When Cs$_{2}$NaMnH$_{6}$ in #164 (+3% biaxial strain parallel to (0001), zero out-of-plane strain) is calculated with MACE-MPA-0 (machine-learned potential), the strain energy is 5.500 meV per atom and the mean in-plane stress (negative in compression) is 1.405 GPa.

When Zr$_{4}$W in #87 (in the unit cell of Ta$_{4}$W) is calculated with DFT-PBEsol, the electronic density of states near the Fermi level (within about 0.2 eV) is 1.114 states/eV per atom.

When Ce$_{2}$AgAuSn$_{2}$ in #156 is calculated with DFT-PBEsol, the spin polarization P close to the Fermi level is 92.46 % and the largest local spin magnetic moment μ$_{spin}$ is 0.875 μ_B.

When Y$_{2}$Zr$_{2}$Rh$_{3}$ in #166 ((0001)-plane biaxial strain: +0.5%) is calculated with DFT (r2SCAN), the perpendicular strain ε$_{⊥}$ along the (0001) normal is -0.764 %.

We ran MEAM (force field) on Co$_{4}$Fe$_{3}$Ni in #115 and found that its incompressibility is 202 GPa.

When SnGe$_{2}$SeTe$_{2}$ in #164 (+3% biaxial strain parallel to (11$\bar{2}$0), zero out-of-plane strain) is calculated with DFT (r2SCAN) (remark: doubtful), the strain energy is 17.19 meV per atom.

When Pb$_{3}$Zn$_{2}$Se$_{2}$Te$_{3}$ in #160 is calculated with PET-OMat-S (machine-learned potential) (remark: without LO-TO splitting), the ω$_{max}$(Γ) is 153 cm⁻¹.

We ran r2SCAN+SOC on NiPtO4 in P-3m1 (-1% uniaxial strain along [0001]) and found that its effective mass of electrons is 1.25 m0.

When La$_{4}$Ge$_{2}$SSe in #74 (Imma-type order, 46% pairs of dissimilar atoms) is calculated with MACE-MPA-0 (machine-learned potential), the ΔE$_{f}$ is -1.48 eV per atom.

When C8H18N2Te4 in C2/m is calculated with TASK, the calculated min. direct gap is 1.587 eV.

We ran EAM (force field) on FeCo$_{4}$Cu$_{3}$ in #47 ((100)-plane biaxial strain: +3%) and found that its cell volume per atom is 11.6 Å3/atom.

We ran DFT (LDA) on Zr2HgSn in P4/mmm and found that its electronic density of states near the Fermi level (within about 0.2 eV) is 0.755 states/eV per atom and its mean Fermi speed is 4.095 10⁵ m/s.

When LaHfNO2 in I212121 (at 2.5 GPa) is calculated with optB88-vdW (remark: doubtful: it includes the strain energy of another functional's geometry), the enthalpy difference with respect to the Pmma structure is -107.6 meV per atom.

When Nb$_{5}$In$_{3}$ in #65 is calculated with HISS, the calculated band gap is 0.00 eV.

We ran PBEsol+DMFT on MoPtSi in #65 and found that its calculated band gap is 0.00 eV.

We ran hybrid DFT (HSE06) on CaAgS$_{2}$ in #123 and found that its electronic density of states near the Fermi level (within about 0.2 eV) is 0.250 states/eV per atom and its mean Fermi speed is 9.189 10⁵ m/s.

When D019 MoCo$_{3}$ in #194 ((0001)-plane biaxial strain: +1%) is calculated with hybrid DFT (HSE06) (remark: doubtful), the calculated band gap is 0.00 eV.

We ran DFT (LDA) on Mn6CN2 in P-31m (remark: doubtful: it relaxed to a cell whose proportions differ from the given one's by over 8%) and found that its cell volume per atom is 8.7 Å3/atom.

We ran rev-vdW-DF2 on HfSn$_{2}$PtTe$_{8}$ in #10 (remark: doubtful: it relaxed to a cell whose proportions differ from the given one's by over 8%) and found that its calculated band gap is 0.00 eV.

When Ru$_{2}$PO$_{5}$ in #141 (in the unit cell of Fe$_{2}$PO$_{5}$) is calculated with DFT-PBEsol, the calculated band gap is 0.00 eV.

We ran AM05 on AgCu$_{2}$O$_{4}$ in #74 and found that its calculated band gap is 0.00 eV.

We ran hybrid DFT (HSE06) on YRuZn$_{4}$ in #216 and found that its lowest optical phonon frequency at Γ (imaginary shown as negative) is 98.32 cm⁻¹.

When CdIn$_{8}$ in #139 is calculated with SevenNet-l3i5 (machine-learned potential), the ΔE$_{f}$ is 0.01 eV per atom.

We ran GAM on HfTiMoPd in P4mm (+1.2% biaxial strain in the (001) plane) and found that its electronic density of states near the Fermi level (within about 0.2 eV) is 0.755 states/eV per atom, its mean Fermi speed is 3.588 10⁵ m/s, its strain energy is 3.730 meV per atom and its mean in-plane stress (negative in compression) is 3.347 GPa.